Computed values

Q: What does HSE06 give for Pd₂Ni₂Fe₇Cu₃ (space group P4mm, tetragonal)?
A: The magnetic moment is 1.7 μB per atom.

Q: What does PBEsol+DMFT give for PtPd₃CoCu₅ (space group Pmm2, orthorhombic)?
A: The computed band gap is 0.0 eV.

Task: estimate the PBEsol result for V₂Nb₂Si₃ (space group C2/m, monoclinic) (remark: without LO-TO splitting).
Answer: highest zone-center phonon 449 cm⁻¹

Task: estimate the LDA (VWN) result for MnRhAu (space group P4/nmm).
Answer: magnetic moment 1.2 μB per atom

Task: estimate the HSE06+D3 result for antimony pentachloride (space group P6₃/mmc, hexagonal).
Answer: electron effective mass 0.54 electron masses

Task: estimate the HSE06+D3 result for CH₈AsN₃O₄ (space group P2₁/c, monoclinic).
Answer: shortest distance from N to its first shell of neighbours 1.008 Å and longest distance from N to its first shell of neighbours 1.015 Å

Q: What does PBEsol give for ScSb (space group P63/mmc) (started as NiAs type)?
A: The density of states within about 0.2 eV of the Fermi level is 0.245 states/eV per atom, the mean Fermi velocity is 5.062 10⁵ m/s, the shear modulus (Hill average) is 39.88 GPa, the Young's modulus (Hill average) is 100.9 GPa, the energy relative to the rocksalt structure is 8.71 meV/atom and the Poisson's ratio (Hill average) is 0.265.

Q: What does B3LYP give for Ga₂CaSe₂Te₂ (space group Cccm, orthorhombic) (under biaxial strain of +3.6% in the (001) plane, other dimensions fixed)?
A: The computed band gap is 2.1 eV.

Q: What does r2SCAN give for VSc₂AsO₈ (space group Amm2, orthorhombic)?
A: The volume is 13 Å³ per atom.

Task: estimate the PBEsol result for rhombohedral perovskite CuLaO₃ (+2% [112̄0] uniaxial strain, lateral dimensions fixed).
Answer: reflectance at 589 nm 43.37 %, refractive index at 589 nm 1.407, extinction coefficient at 589 nm 2.036, refractive index at 193 nm 2.099 and extinction coefficient at 193 nm 0.650

Task: estimate the PBEsol result for antiperovskite AlYb₃C (remark: doubtful: two programs disagree under PBEsol).
Answer: density of states within about 0.2 eV of the Fermi level 1.580 states/eV per atom

Task: estimate the PET-OMat-S (machine-learned potential) result for Cu₅NiMn (space group Cm, monoclinic) (remark: not the ground state).
Answer: shear modulus (Hill average) 52.56 GPa, Young's modulus (Hill average) 137.9 GPa, Poisson's ratio (Hill average) 0.312, longitudinal speed of sound in a polycrystal 4.730 km/s, transverse speed of sound in a polycrystal 2.472 km/s and elastic Debye temperature 360.6 K